Computed values

| Compound | Symmetry | Functional | Lowest optical phonon at the zone centre (negative if imaginary) [cm⁻¹] |
|---|---|---|---|
| monoclinic Sn₂Ag₄Ba₃ | C2/m, monoclinic | DFT-PBEsol | 33.36 |
| tetragonal ordered In₀.₈Al₀.₂P | I4̄m2, tetragonal | DFT-PBEsol | 56.01 |
| Pd6CuAs | I4/mmm | PET-MAD-S 1.6 (machine-learned potential) | 104.7 |
| tetragonal AlCuFe | P4/nmm, tetragonal | DFT-PBEsol | 135.0 |